Calculated properties

Calculations on AlBiScLaO6 (#146) with r²SCAN (remark: doubtful: it includes the strain energy of another functional's geometry) yield a formation energy referenced to the R3 phases of Sc2BiAlO6 and La2BiAlO6 of 50.17 meV/atom.